| Crystal | Symmetry | Functional | Remark | ZrTi₂–ZrNb₂ mixing energy (P6̄m2 endmembers as reference) [meV/atom] |
|---|---|---|---|---|
| ZrTiNb | P6̄m2, hexagonal | LDA (VWN) | doubtful: it includes the strain energy of another functional's geometry | 29.51 |